First-principles data

With DFT-LDA, we obtain for wurtzite Al0.67Sc0.33N containing 8.33 at.% boron relative to total cations ((0001) film at 0% biaxial strain, one quasi-random Al28Sc16B4N48 cell, uniform polarization reversal through the layered hexagonal structure) (remark: the same calculation in r2SCAN+rVV10 missed its lab check; real films switch at far lower fields) an ideal coercive field from the steepest point of the switching energy profile, forward of 17.7 MV/cm and an intrinsic coercive field from the maximum slope of the switching path, backward of 22.5 MV/cm.
With DFT (PBEsol), we obtain for wurtzite AlN with Sc on 8.33% of the cation sites ((0001) film at -2% biaxial strain, one quasi-random Al44Sc4N48 cell, uniform polarization reversal through the layered hexagonal structure) (remark: the same calculation in r2SCAN+rVV10 missed its lab check; real films switch at far lower fields) an ideal coercive field from the steepest point of the switching energy profile, forward of 40.2 MV/cm and an intrinsic coercive field from the maximum slope of the switching path, backward of 40.3 MV/cm.
With r2SCAN+rVV10, we obtain for wurtzite AlN (stress-free, uniform polarization reversal through the layered hexagonal structure) (remark: this method missed its lab check; real films switch at far lower fields) an ideal coercive field from the steepest point of the switching energy profile, forward of 32.1 MV/cm and an intrinsic coercive field from the maximum slope of the switching path, backward of 32.1 MV/cm.
Calculations on V,N-codoped polar orthorhombic Hf0.5Zr0.5O2 (Pca2₁) with V on 12.5% of cation sites and N on 6.25% of anion sites (stress-free, one quasi-random Hf14Zr14V4O60N4 cell, uniform polarization reversal through the tetragonal structure) with DFT (PBEsol) (remark: the same calculation in r2SCAN+rVV10 missed its lab check; the tetragonal structure is distorted; real films switch at far lower fields) yield an ideal coercive field from the steepest point of the switching energy profile, forward of 29.5 MV/cm and an intrinsic coercive field from the maximum slope of the switching path, backward of 19.5 MV/cm.
Calculations on polar orthorhombic ZrO2 containing Ge on 3.12% of cation sites and uncompensated V_O on 3.12% of O sites (stress-free, one quasi-random Zr31GeO62 cell, uniform polarization reversal through the tetragonal structure) with DFT (PBEsol) (remark: the same calculation in r2SCAN+rVV10 missed its lab check; real films switch at far lower fields) yield an ideal coercive field from the steepest point of the switching energy profile, forward of 8.7 MV/cm and an intrinsic coercive field from the maximum slope of the switching path, backward of 6.6 MV/cm.
Calculations on wurtzite GaN containing 16.7 at.% boron relative to total cations ((0001) film at +3% biaxial strain, one quasi-random Ga40B8N48 cell, uniform polarization reversal through the layered hexagonal structure) with DFT (PBEsol) (remark: the same calculation in r2SCAN+rVV10 missed its lab check; real films switch at far lower fields) yield an ideal coercive field from the steepest point of the switching energy profile, forward of 35.0 MV/cm and an intrinsic coercive field from the maximum slope of the switching path, backward of 35.2 MV/cm.
Calculations on the polar Pca2₁ phase of HfO2 with 6.25 cat.% La and compensating vacancies on 1.56% of O sites (stress-free, one quasi-random Hf30La2O63 cell, uniform polarization reversal with the polar and spacer layers swapping roles) with DFT (PBEsol) (remark: the same calculation in r2SCAN+rVV10 missed its lab check; another path to the same state is lower; real films switch at far lower fields) yield an ideal coercive field from the steepest point of the switching energy profile, forward of 14.4 MV/cm and an intrinsic coercive field from the maximum slope of the switching path, backward of 10.4 MV/cm.
Calculations on wurtzite GaN with Sc on 50% of the cation sites ((0001) film at +3% biaxial strain, one quasi-random Ga24Sc24N48 cell, uniform polarization reversal through the layered hexagonal structure) with r2SCAN+rVV10 (remark: this method missed its lab check; real films switch at far lower fields) yield an ideal coercive field from the steepest point of the switching energy profile, forward of 8.1 MV/cm and an intrinsic coercive field from the maximum slope of the switching path, backward of 7.9 MV/cm.
With r2SCAN+rVV10, we obtain for the polar Pca2₁ phase of ZrO2 with 6.25 cat.% Bi and compensating vacancies on 1.56% of O sites (stress-free, one quasi-random Zr30Bi2O63 cell, uniform polarization reversal with the polar and spacer layers swapping roles) (remark: this method missed its lab check; real films switch at far lower fields) an ideal coercive field from the steepest point of the switching energy profile, forward of 9.7 MV/cm and an intrinsic coercive field from the maximum slope of the switching path, backward of 4.5 MV/cm.
Calculations on wurtzite AlN containing 50 at.% gallium relative to total cations (stress-free, one quasi-random Al24Ga24N48 cell, uniform polarization reversal through the layered hexagonal structure) with DFT-LDA (remark: the same calculation in r2SCAN+rVV10 missed its lab check; real films switch at far lower fields) yield an ideal coercive field from the steepest point of the switching energy profile, forward of 40.4 MV/cm and an intrinsic coercive field from the maximum slope of the switching path, backward of 40.4 MV/cm.
With DFT (PBEsol), we obtain for wurtzite ZnO with Be on 8.33% of the cation sites (stress-free, one quasi-random Zn44Be4O48 cell, uniform polarization reversal through the layered hexagonal structure) (remark: the same calculation in r2SCAN+rVV10 missed its lab check; real films switch at far lower fields) an ideal coercive field from the steepest point of the switching energy profile, forward of 22.4 MV/cm and an intrinsic coercive field from the maximum slope of the switching path, backward of 22.2 MV/cm.
With DFT (PBEsol), we obtain for w-GaN with 6.25% Si and 2.08% compensating vacancies on the cation sublattice (stress-free, one quasi-random Ga44Si3N48 cell, uniform polarization reversal through the layered hexagonal structure) (remark: the same calculation in r2SCAN+rVV10 missed its lab check; real films switch at far lower fields) an ideal coercive field from the steepest point of the switching energy profile, forward of 38.7 MV/cm and an intrinsic coercive field from the maximum slope of the switching path, backward of 38.7 MV/cm.
Calculations on polar orthorhombic (Pca21) HfO2 with Al on 3.12% of the cation sites and Ta on 3.12% of the cation sites (stress-free, one quasi-random Hf30AlTaO64 cell, uniform polarization reversal with the polar and spacer layers swapping roles) with r2SCAN meta-GGA (remark: the same calculation in r2SCAN+rVV10 missed its lab check; real films switch at far lower fields) yield an ideal coercive field from the steepest point of the switching energy profile, forward of 17.4 MV/cm and an intrinsic coercive field from the maximum slope of the switching path, backward of 16.3 MV/cm.
Calculations on polar orthorhombic (Pca21) HfO2 with Lu on 12.5% of the cation sites and compensating vacancies on 3.12% of the O sites (stress-free, one quasi-random Hf28Lu4O62 cell, uniform polarization reversal through the tetragonal structure) with r2SCAN meta-GGA (remark: the same calculation in r2SCAN+rVV10 missed its lab check; the tetragonal structure is distorted; real films switch at far lower fields) yield an ideal coercive field from the steepest point of the switching energy profile, forward of 14.5 MV/cm and an intrinsic coercive field from the maximum slope of the switching path, backward of 7.3 MV/cm.
Calculations on the polar Pca2₁ phase of ZrO2 with 3.12 cat.% Ba and compensating vacancies on 1.56% of O sites (stress-free, one quasi-random Zr31BaO63 cell, uniform polarization reversal with the polar and spacer layers swapping roles) with r2SCAN+rVV10 (remark: this method missed its lab check; real films switch at far lower fields) yield an ideal coercive field from the steepest point of the switching energy profile, forward of 9.4 MV/cm and an intrinsic coercive field from the maximum slope of the switching path, backward of 7.4 MV/cm.
With r2SCAN meta-GGA, we obtain for polar orthorhombic (Pca21) ZrO2 with Sc on 12.5% of the cation sites and Nb on 12.5% of the cation sites (stress-free, one quasi-random Zr24Sc4Nb4O64 cell, uniform polarization reversal through the tetragonal structure) (remark: the same calculation in r2SCAN+rVV10 missed its lab check; real films switch at far lower fields) an ideal coercive field from the steepest point of the switching energy profile, forward of 8.0 MV/cm and an intrinsic coercive field from the maximum slope of the switching path, backward of 9.5 MV/cm.
With DFT-LDA, we obtain for w-Al0.67Sc0.33N with 6.25% Si and 2.08% compensating vacancies on the cation sublattice (stress-free, one quasi-random Al28Sc16Si3N48 cell, uniform polarization reversal through the layered hexagonal structure) (remark: the same calculation in r2SCAN+rVV10 missed its lab check; real films switch at far lower fields) an ideal coercive field from the steepest point of the switching energy profile, forward of 10.0 MV/cm and an intrinsic coercive field from the maximum slope of the switching path, backward of 12.6 MV/cm.
With DFT (PBEsol), we obtain for the polar Pca2₁ phase of ZrO2 with 6.25 cat.% Gd and compensating vacancies on 1.56% of O sites ((111) film at -2% biaxial strain, one quasi-random Zr30Gd2O63 cell, uniform polarization reversal with oxygen crossing the cation planes, through Pbcm) (remark: the same calculation in r2SCAN+rVV10 missed its lab check; the polar phase is strongly distorted; real films switch at far lower fields) an ideal coercive field from the steepest point of the switching energy profile, forward of 13.5 MV/cm and an intrinsic coercive field from the maximum slope of the switching path, backward of 13.3 MV/cm.
With r2SCAN meta-GGA, we obtain for wurtzite ZnO containing 16.7 at.% magnesium relative to total cations ((0001) film at -1% biaxial strain, one quasi-random Zn40Mg8O48 cell, uniform polarization reversal through the layered hexagonal structure) (remark: the same calculation in r2SCAN+rVV10 missed its lab check; real films switch at far lower fields) an ideal coercive field from the steepest point of the switching energy profile, forward of 31.7 MV/cm and an intrinsic coercive field from the maximum slope of the switching path, backward of 31.6 MV/cm.
With r2SCAN+rVV10, we obtain for polar orthorhombic (Pca21) Hf0.5Zr0.5O2 with uncompensated vacancies on 3.12% of the O sites (stress-free, one quasi-random Hf16Zr16O62 cell, uniform polarization reversal with oxygen crossing the cation planes, through Pbcm) (remark: this method missed its lab check; real films switch at far lower fields) an ideal coercive field from the steepest point of the switching energy profile, forward of 14.2 MV/cm and an intrinsic coercive field from the maximum slope of the switching path, backward of 14.0 MV/cm.
With r2SCAN+rVV10, we obtain for wurtzite ZnO containing 33.3 at.% calcium relative to total cations (stress-free, one quasi-random Zn32Ca16O48 cell, uniform polarization reversal through the layered hexagonal structure) (remark: this method missed its lab check; real films switch at far lower fields) an ideal coercive field from the steepest point of the switching energy profile, forward of 9.0 MV/cm and an intrinsic coercive field from the maximum slope of the switching path, backward of 9.2 MV/cm.
Calculations on the polar Pca2₁ phase of Hf0.5Zr0.5O2 with 6.25 cat.% La and compensating vacancies on 1.56% of O sites ((111) film at +2% biaxial strain, one quasi-random Hf15Zr15La2O63 cell, uniform polarization reversal with the polar and spacer layers swapping roles) with DFT (PBEsol) (remark: the same calculation in r2SCAN+rVV10 missed its lab check; real films switch at far lower fields) yield an ideal coercive field from the steepest point of the switching energy profile, forward of 6.9 MV/cm and an intrinsic coercive field from the maximum slope of the switching path, backward of 4.4 MV/cm.
With r2SCAN meta-GGA, we obtain for polar orthorhombic (Pca21) HfO2 with Al on 6.25% of the cation sites and compensating vacancies on 1.56% of the O sites ((001) film at -3% biaxial strain, one quasi-random Hf30Al2O63 cell, uniform polarization reversal through the tetragonal structure) (remark: the same calculation in r2SCAN+rVV10 missed its lab check; real films switch at far lower fields) an ideal coercive field from the steepest point of the switching energy profile, forward of 15.4 MV/cm and an intrinsic coercive field from the maximum slope of the switching path, backward of 14.0 MV/cm.
Calculations on the polar Pca2₁ phase of HfO2 with 6.25 cat.% Sm and compensating vacancies on 1.56% of O sites (stress-free, one quasi-random Hf30Sm2O63 cell, uniform polarization reversal through the tetragonal structure) with DFT-LDA (remark: the same calculation in r2SCAN+rVV10 missed its lab check; the tetragonal structure is distorted; real films switch at far lower fields) yield an ideal coercive field from the steepest point of the switching energy profile, forward of 15.1 MV/cm and an intrinsic coercive field from the maximum slope of the switching path, backward of 10.8 MV/cm.
With DFT-LDA, we obtain for polar orthorhombic Hf0.5Zr0.5O2 with Ti substituting for 6.25% of the cations ((111) film at +3% biaxial strain, one quasi-random Hf15Zr15Ti2O64 cell, uniform polarization reversal with oxygen crossing the cation planes, through Pbcm) (remark: the same calculation in r2SCAN+rVV10 missed its lab check; real films switch at far lower fields) an ideal coercive field from the steepest point of the switching energy profile, forward of 16.1 MV/cm and an intrinsic coercive field from the maximum slope of the switching path, backward of 17.4 MV/cm.
Calculations on wurtzite Al0.83Sc0.17N containing 8.33 at.% yttrium relative to total cations (stress-free, one quasi-random Al36Sc8Y4N48 cell, uniform polarization reversal through the layered hexagonal structure) with r2SCAN meta-GGA (remark: the same calculation in r2SCAN+rVV10 missed its lab check; real films switch at far lower fields) yield an ideal coercive field from the steepest point of the switching energy profile, forward of 21.1 MV/cm and an intrinsic coercive field from the maximum slope of the switching path, backward of 20.9 MV/cm.
With DFT-LDA, we obtain for wurtzite AlN containing 8.33 at.% boron relative to total cations ((0001) film at -1% biaxial strain, one quasi-random Al44B4N48 cell, uniform polarization reversal through the layered hexagonal structure) (remark: the same calculation in r2SCAN+rVV10 missed its lab check; real films switch at far lower fields) an ideal coercive field from the steepest point of the switching energy profile, forward of 40.0 MV/cm and an intrinsic coercive field from the maximum slope of the switching path, backward of 40.0 MV/cm.
Calculations on Ta,N-codoped polar orthorhombic HfO2 (Pca2₁) with Ta on 3.12% of cation sites and N on 1.56% of anion sites (stress-free, one quasi-random Hf31TaO63N cell, uniform polarization reversal with the polar and spacer layers swapping roles) with r2SCAN meta-GGA (remark: the same calculation in r2SCAN+rVV10 missed its lab check; another path to the same state is lower; real films switch at far lower fields) yield an ideal coercive field from the steepest point of the switching energy profile, forward of 19.5 MV/cm and an intrinsic coercive field from the maximum slope of the switching path, backward of 17.5 MV/cm.
Calculations on the polar o-phase of HfO2 (Pca2₁) ((011) film at -1% biaxial strain, uniform polarization reversal with oxygen crossing the cation planes, through Pbcm) with r2SCAN meta-GGA (remark: the same calculation in r2SCAN+rVV10 missed its lab check; real films switch at far lower fields) yield an ideal coercive field from the steepest point of the switching energy profile, forward of 18.8 MV/cm and an intrinsic coercive field from the maximum slope of the switching path, backward of 18.8 MV/cm.
Calculations on orthorhombic Pca2_1 HfO2 with Al and Gd on 3.12% and 3.12% of the cation sites and compensating V_O on 1.56% of the O sites (stress-free, one quasi-random Hf30AlGdO63 cell, uniform polarization reversal with the polar and spacer layers swapping roles) with r2SCAN meta-GGA (remark: the same calculation in r2SCAN+rVV10 missed its lab check; another path to the same state is lower; real films switch at far lower fields) yield an ideal coercive field from the steepest point of the switching energy profile, forward of 17.3 MV/cm and an intrinsic coercive field from the maximum slope of the switching path, backward of 11.2 MV/cm.
Calculations on polar orthorhombic (Pca21) ZrO2 with Ba on 3.12% of the cation sites and compensating vacancies on 1.56% of the O sites ((001) film at +1% biaxial strain, one quasi-random Zr31BaO63 cell, uniform polarization reversal with the polar and spacer layers swapping roles) with r2SCAN meta-GGA (remark: the same calculation in r2SCAN+rVV10 missed its lab check; real films switch at far lower fields) yield an ideal coercive field from the steepest point of the switching energy profile, forward of 14.2 MV/cm and an intrinsic coercive field from the maximum slope of the switching path, backward of 10.6 MV/cm.
Calculations on polar orthorhombic (Pca21) ZrO2 with Ca on 3.12% of the cation sites and Mo on 3.12% of the cation sites (stress-free, one quasi-random Zr30CaMoO64 cell, uniform polarization reversal through the tetragonal structure) with DFT (PBEsol) (remark: the same calculation in r2SCAN+rVV10 missed its lab check; real films switch at far lower fields) yield an ideal coercive field from the steepest point of the switching energy profile, forward of 8.2 MV/cm and an intrinsic coercive field from the maximum slope of the switching path, backward of 7.9 MV/cm.